## 2H-WSe2, with +4.5% equibiaxial strain applied parallel to (0001)
rev-vdW-DF2 results
calculated largest eigenvalue gap in the neighborhood of the Fermi level: 0.648 eV
calculated gap between the highest occupied and lowest unoccupied levels: 0.648 eV
experiment: unstrained WSe2 (2H, P63/mmc): band gap 1.2 eV (bulk, indirect)

## ordered Cd0.5Mg0.25Hg0.25S0.5Te0.5 (space group Cm)
r²SCAN+D4 results
calculated electronic band gap: 0.48 eV